Calculated properties

Crystal; Space group; Method; Remark; Energy of mixing from Y2Si3N4O3 and Sc2Si3N4O3 in the P-421m structure [meV/atom]
N8O6ScSi6Y3; Cm, no. 8; DFT-LDA; doubtful: it includes the strain energy of another functional's geometry; 1.461